Task: estimate the PBEsol on HSE06 geometries result for O incorporated on the C sublattice in 3C-SiC (space group F-43m) (3C polytype, charge +1, spin 1/2, about Td symmetry, nucleus: C with 4 Si at 1.88 to 1.89 Å, 3.59 Å from the atom with the most spin, mean of 6 alike) (remark: the cell is far too small for this state).
Answer: ¹³C Fermi contact term a 17.1 MHz, anisotropic ¹³C HFC A_aniso (A∥ = A_iso + 2A_aniso) -0.03 MHz and Voronoi atomic spin population ρ 0.003 electrons